DFT results

Q: What does r2SCAN give for Al2As2Sr in P2/m, no. 10?
A: The bulk elastic modulus is 58 GPa.

Task: estimate the r2SCAN result for Mg2SiZn3 in R-3m, no. 166.
Answer: bulk elastic modulus 73 GPa

Q: What does r²SCAN+rVV10 give for C16H16N6O8 in C2, no. 5?
A: The bulk elastic modulus is 18 GPa.

Task: estimate the r²SCAN+rVV10 result for AsP in P2/m.
Answer: bulk elastic modulus 28 GPa

Task: estimate the r2SCAN result for Al2MgPd4Y in R-3m, no. 166.
Answer: bulk elastic modulus 110 GPa

Task: estimate the r2SCAN result for Ca2Mg in I4/mmm, no. 139.
Answer: bulk elastic modulus 23 GPa

Q: What does r²SCAN+rVV10 give for MgTe2 in Pnnm, no. 58?
A: The bulk elastic modulus is 42 GPa.

Task: estimate the r²SCAN+U result for FO3V2 in Cmcm, no. 63.
Answer: bulk elastic modulus 142 GPa

Task: estimate the r²SCAN+rVV10 result for CuInP2Se6 in P-31c, no. 163.
Answer: bulk elastic modulus 31 GPa

Q: What does r2SCAN give for Ge4Nb3Sc2 in Pnma, no. 62?
A: The bulk elastic modulus is 145 GPa.

Task: estimate the r2SCAN result for Eu2NpO6Sr in C2/m, no. 12.
Answer: bulk elastic modulus 97 GPa

Q: What does r²SCAN+rVV10 give for Ca6NSSn2 in Fm-3m, no. 225?
A: The bulk elastic modulus is 51 GPa.

Task: estimate the r2SCAN result for Nb2Zn3Ga3 in Pmmm.
Answer: bulk elastic modulus 138 GPa

Task: estimate the r2SCAN result for Ge2LaYZn2 in P63/mmc, no. 194.
Answer: bulk elastic modulus 80 GPa

Q: What does r2SCAN give for N4NpY2 in Pbam, no. 55?
A: The bulk elastic modulus is 174 GPa.

Q: What does r2SCAN give for BiScO3 in R3m?
A: The bulk elastic modulus is 91 GPa.

Q: What does r2SCAN give for HfCo2SiB in I4mm?
A: The bulk elastic modulus is 230 GPa.

Task: estimate the r2SCAN result for BaCo2In3 in Cmcm, no. 63.
Answer: bulk elastic modulus 61 GPa

Q: What does r²SCAN+rVV10 give for InTe8Zr4 in R-3m, no. 166?
A: The bulk elastic modulus is 24 GPa.

Q: What does r2SCAN give for Au4LaMg2Y in R-3m, no. 166?
A: The bulk elastic modulus is 79 GPa.

Task: estimate the r2SCAN result for Mg2SnS4 in Pnma.
Answer: bulk elastic modulus 55 GPa

Task: estimate the r2SCAN result for BaGeMg in P4/nmm, no. 129.
Answer: bulk elastic modulus 35 GPa

Task: estimate the r2SCAN result for CaO6Rh2 in P-31m, no. 162.
Answer: bulk elastic modulus 109 GPa

Q: What does r2SCAN give for Ag3Ba4Zn in Pmm2, no. 25?
A: The bulk elastic modulus is 22 GPa.